Simulation summary

* NH3 adsorbed on Ir(211) precovered with 14.6 F per nm², 1.09 nm² cell: r²SCAN+rVV10//rev-vdW-DF2 (remark: the same calculation in rev-vdW-DF2 missed its lab check on clean surfaces; the layer has a lower arrangement that the search missed) adsorption energy (negative if bound) -2.69 eV
* diamond-cubic Ge (Fd-3m), vacancy of Ge next to interstitial H, at the measured lattice, charge -2, spin 1/2, about Cs symmetry, nucleus: Ge with 4 Ge at 2.46 to 2.54 Å, 2.54 Å from the atom with the most spin, mean of 2 alike: r²SCAN on HSE06 geometries (remark: probably depends on the cell's size; sensitive to the k-mesh; the isotropic part lacks core polarization) isotropic ⁷³Ge hyperfine coupling a -25.8 MHz, axial ⁷³Ge hyperfine coupling b (A∥ = a + 2b) -3.29 MHz
* amorphous In-Zn-O with In:Zn = 1:5, O atom (bonded to 4 Zn at 1.95 to 2.07 Å), defect-free, quenched sample 5: r²SCAN (remark: such values missed their lab check; a learned potential made the glass) quadrupole coupling C_Q of ¹⁷O 0.93 MHz, field-gradient asymmetry η 0.57
* 8-formula-unit BaTiO₃ perovskite supercell with 1 Sc substituted for Ti and 1 F for O, lowest arrangement found, stress-free, space group Cm, pseudocubic axes a ≤ b ≤ c, single domain at 0 K and fixed strain: r²SCAN+rVV10 with PBEsol's Born charges and ε∞ (remark: this method missed its lab check; seems to include a switch that may be irreversible; the cell is polar, so this may be a frozen ferroelectric's response) permittivity between fields of ±1 MV/cm (along b) 217, polarization induced by 1 MV/cm (along b, in the stiffer sense) 3.79 μC/cm², energy density stored at 1 MV/cm (along b, in the stiffer sense) 1.80 J/cm³, polarization induced by 1 MV/cm (along b, in the softer sense) 34.38 μC/cm², energy density stored at 1 MV/cm (along b, in the softer sense) 5.00 J/cm³
* amorphous SiO2 with 2.1 OSiMe3 and 2.1 OH per nm², etch step (*O)3Si(OSi(CH3)3) + HF(g) + NH3(g) → (*O)3SiF + NH3(g) + Si(CH3)3(OH)(g) (HF replacing OSi(CH3)3, with NH3 as the proton's relay), at the Si that starts bonded to O at 1.59, O at 1.61, O at 1.65 and O at 1.65 Å, whose 1.59 Å bond breaks, 1.45 nm² cell: r²SCAN+rVV10 (remark: one patch of a glass that a learned potential made; one site of one small amorphous model) length of the new Si-F bond in the product 1.58 Å
* amorphous In-Ga-Zn oxide (In:Ga:Zn = 10:1:1), O atom (bonded to 2 In and 1 Ga; 2.93 Å from the defect) at an O vacancy holding one H (charge +1; as H on metal; the missing O was bonded to 2 In and 1 Ga; nearest metals In at 1.8 Å, In at 2.2 Å, Ga at 2.8 Å, In at 3.2 Å and In at 3.6 Å): r²SCAN (remark: such values missed their lab check; a learned potential made the glass) quadrupole coupling C_Q of ¹⁷O 5.08 MHz, field-gradient asymmetry η 0.35
* HCHO adsorbed on Rh(111) precovered with 1.9 acac per nm², 1.57 nm² cell, acac: acetylacetonate: rev-vdW-DF2 (remark: this method missed its lab check on clean surfaces) adsorption energy (negative if bound) -1.12 eV
* tantalum nitride (Fm3̄m), freestanding 1.09-nm-thick (110)-oriented thin film, 7 atomic layers, 300 K, current along [1-10], by projection on atomic spheres: r²SCAN (remark: magnetic here, unlike the bulk, perhaps spuriously) share of the ballistic conductance (layer 1 from the top, Ta/N) 17.7 %, share of the ballistic conductance (layer 2 from the top, Ta/N) 12.4 %, share of the ballistic conductance (layer 3 from the top, Ta/N) 12.2 %, share of the ballistic conductance (layer 4 from the top, Ta/N) 15.3 %
* an O vacancy with added S near the interface of amorphous Al2O3 on amorphous InGaZnO4, 0.6 Å into the amorphous Al2O3 from interface 1: HSE06 (remark: one site in one model; a metastable level; the glass itself may hold the carrier; includes a wider rearrangement of the stack; its depth differs with its charge; this method missed its lab check) transition level above valence band of amorphous InGaZnO4 (+5/+4) 0.59 eV
* germanium vacancy close to the Ge(001)/SiO₂ interface, 4.9 Å into the Ge from interface 1, at a site bonded to 4 Ge: HISS (remark: one site in one model; not converged with the cell's size; the same calculation in HSE06 missed its lab check) transition level above valence band of Ge (0/-1) 0.18 eV, transition level above valence band of Ge (-1/-2) 0.63 eV, transition level above valence band of Ge (-2/-3) 0.84 eV
* amorphous La₂O₃ with one added Sb atom, Fermi level at mid-gap: r²SCAN (remark: not checked against measurements; a learned potential made the glass) most stable charge state 3 e
* 4H-SiC (space group P6₃mc) in which Cd replaces 6.25% of the Si atoms (3.0×10²¹ cm⁻³), periodic array of neutral dopants, site beside 4 C (hexagonal), at the undoped r2SCAN lattice, site symmetry 3m, no spin-orbit coupling: HSE06 on r²SCAN geometries (remark: not checked against measurements; another form is close in energy, and other methods may prefer it; the conduction band edge is ill-defined) shift on doping of the fourth-lowest level into which the conduction band edge splits (minority spin) 0.748 eV, spectral weight of the fourth-lowest level into which the conduction band edge splits (minority spin) 9 %
* gas-phase reaction of (η5-C5H5)Rh(CO)2 with CH₃CH₂OH to form Rh(CH₃CH₂O)(CO)₂ and C5H6: PW6B95-D3(BJ)//ωB97X-D3(BJ) (remark: the same calculation in ωB97M-V missed its lab check on activation energies; the saddle lies below the separated products) activation enthalpy at 298 K (from separated reactants, singlet path) 108.3 kJ/mol
* amorphous In-Ga-Zn oxide (In:Ga:Zn = 3:1:1), O atom (bonded to 3 In and 1 Zn at 1.97 to 2.34 Å), defect-free, quenched sample 6: r²SCAN (remark: such values missed their lab check; a learned potential made the glass) quadrupole coupling C_Q of ¹⁷O -1.39 MHz, field-gradient asymmetry η 0.79
* bare Re(0001), ordered monolayer of the amine C6H7N (R-NH2 → RNH2*, R = phenyl), 4.36 molecules per nm², 2 per cell: rev-vdW-DF2 (remark: this kind of calculation missed its lab check; not every molecule is bonded to the surface) monolayer thickness (from the uncoated surface's top atom to the molecules', not counting H) 5.9 Å
* baddeleyite-type hafnia, Ca(Hf)–F(O) complex, charge 0, spin 1/2, on the O site with 3 Hf at a mean 2.08 Å, about C1 symmetry, nucleus: F with 2 Hf at 2.09 to 2.22 Å and 1 Ca at 2.23 Å, part of the defect, 2.94 Å from the atom with the most spin: r²SCAN on HSE06 geometries (remark: this charge is never the stable one) net spin on the atom (in its Voronoi cell) 0.001 electrons